First-principles data

At the DD-r²SCANH level, LiBe2AlS4 (I-4) shows an excess of the least direct gap over the band gap by DD-r2SCANH of 0.00 eV.

According to r2SCAN, Ni4AlSi3 (R3) has a spin polarisation of the current, negative for the minority spin of 0.00 %, a lowest plasma frequency of any direction of 3.08 eV, a highest plasma frequency of any direction of 3.14 eV, a resistivity times mean free path of 23.4 10⁻¹⁶ Ω m², a resistivity times mean free path, along the best axis of 23.3 10⁻¹⁶ Ω m² and a resistivity times mean free path, along the worst axis of 23.5 10⁻¹⁶ Ω m².

According to r2SCAN, RhP2 (No. 61) (carriers: holes, per-atom: 0.1) has a superconducting temperature with 0.1 holes per atom in r2SCAN of 3.8 K, a superconducting temperature by anisotropic theory with 0.1 holes per atom in r2SCAN of 3.9 K, an electron-phonon coupling λ with 0.1 holes per atom in r2SCAN of 0.52 and a logarithmic mean energy of the phonons that couple with 0.1 holes per atom in r2SCAN of 26.0 meV.

According to r²SCAN+rVV10, KMoF7 (No. 146) has a volume of 13.3 Å³/atom.

At the r²SCAN+rVV10 level, CoScO3 (No. 161) shows a bulk modulus of 207 GPa.

According to r²SCAN+U, MgV2O5 (Cmcm) (temperature: 300) (remark: without scattering by spins) has a lattice thermal conductivity in its best direction at 300 K by the Boltzmann equation in r2SCAN+U of 7.98 W/(m K), a mean lattice thermal conductivity with one isotope of each element at 300 K by the Boltzmann equation in r2SCAN+U of 6.84 W/(m K), a lattice thermal conductivity along a at 300 K by the Boltzmann equation in r2SCAN+U of 7.54 W/(m K), a lattice thermal conductivity along b at 300 K by the Boltzmann equation in r2SCAN+U of 4.94 W/(m K) and a lattice thermal conductivity along c at 300 K by the Boltzmann equation in r2SCAN+U of 7.98 W/(m K).

At the r2SCAN level, Fe4AlSi3 (No. 229) shows a computed band gap of 0.00 eV.

According to r2SCAN, Cu15Zn20FeS36 (No. 156) has a shear modulus of 26 GPa and a Young's modulus of 71 GPa.

According to Boltzmann equation in r²SCAN+U, CdFe2F6 (No. 136) (temperature: 300, grain: 50) has a mean width of the phonons, as a share of their frequency, at 300 K by the Boltzmann equation in r2SCAN+U of 4.40 % and a share of the lattice thermal conductivity that is tunnelling between modes at 300 K by the Boltzmann equation in r2SCAN+U of 15.02 %.

At the optB86b-vdW level, TaWSe (No. 129) shows a magnetic moment of 0.00 μB/atom.

According to r2SCAN, Ni4InO8 (No. 166) (remark: the magnetic order is undecided) has a magnetic moment of 0.00 μB/atom.

At the r²SCAN+rVV10 level, PF3 (No. 8) shows a volume of 15.8 Å³/atom.